DFT results

Li3CrV4O8 in C2/m by r²SCAN+U => electron band mass 0.63 m_0